Simulation summary

formula; system; functional; remark; result
amorphous In-Ga-Zn oxide (In:Ga:Zn = 2:3:1); "O atom (bonded to 1 In and 2 Ga; 2.91 Å from the defect) at an O vacancy (charge +2; the missing O was bonded to 1 In and 2 Ga; nearest metals Ga at 1.9 Å, Ga at 2.3 Å, In at 2.5 Å, In at 3.0 Å and Ga at 3.2 Å)"; HSE06 on r2SCAN geometries; "such values missed their lab check; a learned potential made the glass"; ¹⁷O quadrupole coupling C_Q (eQV_zz/h) 5.25 MHz
O-substituted cubic BN (F-43m) ([O] = 5.3×10²¹ cm⁻³, 6.25% of N sites); neutral dopants in a periodic supercell, undoped r2SCAN lattice parameters, without SOC; r2SCAN; not checked against measurements; "retained spectral weight (unfolded band, Fermi surface) 69 %; O character of the band at the Fermi surface 9.1 %; contribution of the replaced host atom to the band at the Fermi surface before doping 2.2 %"
amorphous Ga-Zn-O with Ga:Zn = 5:1; Ga atom (bonded to 4 O at 1.79 to 1.89 Å) (the higher in coupling of 2 such), pristine, quenched model 3; r2SCAN; "such values missed their lab check; a learned potential made the glass"; "nuclear quadrupole coupling constant C_Q of ⁷¹Ga -20.4 MHz; asymmetry parameter of the nuclear quadrupole interaction 0.28"
the third intermediate in the aqueous cleavage of the Si-Si bond of Si(NH2)3-SiH3 (a cluster model of silicon-rich nitride) by HF2⁻; "3 further explicit waters, etchant at 1 mol/L, associative path; at this point: with the bond broken and a new group on the center"; B3LYP-D4/C-PCM; -; distance between the central Si and the leaving Si 5.142 angstrom
nitrogen in-diffusion at the stepped Mo(321) surface; N coverage 5.4 nm⁻² (3 per cell), least strongly bound atom, lowest-energy adsorption site → lowest-energy subsurface site (depth ≤ 2.15 Å), others stay on the surface; rev-vdW-DF2 + harmonic transition-state theory; "not checked against measurements; a whole plane shifted sideways, so it may depend on the slab's size; the highest saddle may be that of a move along the surface; the saddle leads to a state with another adatom moved"; "log₁₀[k(200 °C)/s⁻¹] -5.7; log₁₀[k(300 °C)/s⁻¹] -2.4; log₁₀[k(400 °C)/s⁻¹] -0.1"
a-Ga₂O₃; reaction Ga-O + H2 → Ga-H + H-O of one molecule with one Ga-O bond, molecular precursor state at one 103° Ga–O–Ga bridge selected for a low transition state, bond to be broken 1.79 Å, 4 O on the attacked Ga, 2 Ga on the leaving O; r2SCAN+rVV10; "a learned potential made the glass; other bonds change too"; "Bader charge on the attacked Ga atom 1.97 e; leaving O Bader charge -1.29 e; Bader effective charge of the attacking H atom from the molecule -0.01 e; QTAIM charge of the transferred H atom 0.00 e"
ZrO₂ with the antipolar Pbca structure; +1% biaxial strain relative to the polar phase's (101) plane, lowest-energy orientation for this phase; r2SCAN+rVV10; -; "mean net Bader charge of Zr 2.69 e; mean net Bader charge of O -1.35 e"
amorphous multicomponent oxide with In, Ga and Zn cations in a mole ratio of 1:4:1; "O atom (bonded to 1 In, 1 Ga and 1 Zn; 3.29 Å from the defect) at interstitial H (charge -1; as H on metal; nearest metals Zn at 1.7 Å, Zn at 1.7 Å, Ga at 2.6 Å, Ga at 3.1 Å and In at 3.3 Å)"; HSE06 on r2SCAN geometries; "such values missed their lab check; a learned potential made the glass; usually not the lowest form at this charge"; ¹⁷O quadrupole coupling C_Q (eQV_zz/h) 3.82 MHz
perovskite (SrZrO₃)_8 containing 6 substitutional Hf at Zr positions; monodomain at 0 K and constant strain, one unstressed quasi-random configuration, SG P21/m, pseudocubic lattice parameters a ≤ b ≤ c; r2SCAN+rVV10 with PBEsol's Born charges and ε∞; this method missed its lab check; "directionally averaged static relative permittivity ε_r 29.0; static relative permittivity along the a axis 29.9; static κ along the b axis 28.4; static dielectric constant along c 28.7"
CH₃CH(CH₃)OH* → CH₃CH(CH₃)O* + H* on Ru(0001) precovered with 11.8 F/nm²; surface cell area 1.02 nm²; rev-vdW-DF2; this method missed its lab check on clean surfaces' barriers; "forward activation barrier from the adsorbed reactant 2.11 eV; transition-state energy referenced to the vapour-phase reactant 0.55 eV; E_TS(covered) − E_TS(clean), both relative to the gas phase 0.77 eV"
elementary step NH₃(ads) + F(ads) → NH₂(ads) + HF(ads) on the Si-terminated (110) surface of Mo₅Si₃; -; RPBE//rev-vdW-DF2; not checked against measurements; reaction energy with each species adsorbed separately 0.56 eV
gas-phase protonolysis TS for Al(C₂H₅)(CH₃O)₂ + CH₃OH → Al(CH₃O)₃ + C₂H₆; on the singlet potential energy surface; ωB97X-D3(BJ); -; "breaking aluminum–carbon bond distance 2.11 angstrom; bond order (Mayer) of the Al–C bond undergoing cleavage 0.67; breaking hydrogen–oxygen bond distance 1.19 angstrom; bond order (Mayer) of the H–O bond undergoing cleavage 0.47; forming Al–O bond length 1.85 angstrom; Al–O Mayer bond order (forming bond) 0.66"